Task: estimate the r²SCAN+rVV10 result for KCrGeSe3 in P21/m, no. 11.
Answer: μ0M 0.23 T

Q: What does DFT-r2SCAN give for Ba2La3Sn4 in P21/c, no. 14?
A: The μ0M is 0.033 T and the degree of spin polarisation at the Fermi energy is 34 %.

Task: estimate the DFT-r2SCAN result for Ba4LaMg5 in P4/mmm, no. 123.
Answer: μ0M 0.007 T and degree of spin polarisation at the Fermi energy -5 %

Q: What does r²SCAN+U give for LiSr3MoO6 in C2/c, no. 15?
A: The μ0M is 0.077 T.

Q: What does DFT-r2SCAN give for Na4Pu3ZrS8 in R-3m?
A: The μ0M is 0.51 T and the degree of spin polarisation at the Fermi energy is 100 %.

Task: estimate the DFT-r2SCAN result for Fe6Pd5Pt in Immm, no. 71.
Answer: μ0M 1.49 T and degree of spin polarisation at the Fermi energy -60 %

Q: What does DFT-r2SCAN give for Sc4GaBiN in Cmcm, no. 63?
A: The μ0M is 0.066 T and the degree of spin polarisation at the Fermi energy is 34 %.

Task: estimate the r²SCAN+rVV10 result for GaTa4Te6Se2 in Imm2, no. 44.
Answer: μ0M 0.035 T